[DFT (PBEsol)] bromellite (BeO), silver diffusing interstitially, path: the lowest for long-range travel within one plane, charge 0 (remark: a rival form or path lies close; the supercell may bias an open shell's anisotropy; not checked against measurements): lowest principal value of the elastic dipole difference, saddle point minus orientation-averaged ground state (positive = expansive) = 0.5 eV, second-largest eigenvalue of the migration dipole tensor P_sad − ⟨Pgs⟩, ground state averaged over its orientations, positive sign for dilation = 2.7 eV, highest principal value of the activation elastic dipole tensor (saddle point minus orientation-averaged ground state, positive for expansion) = 12.1 eV
[HSE06 hybrid DFT] beta-SiC, vacancy-mediated sulfur diffusion on the silicon sublattice, path: the lowest for long-range travel, charge +1 (remark: not checked against measurements): lowest principal value of the elastic dipole difference, saddle point minus orientation-averaged ground state (positive = expansive) = -5.0 eV, second-largest eigenvalue of the migration dipole tensor P_sad − ⟨Pgs⟩, ground state averaged over its orientations, positive sign for dilation = 10.1 eV, highest principal value of the activation elastic dipole tensor (saddle point minus orientation-averaged ground state, positive for expansion) = 28.0 eV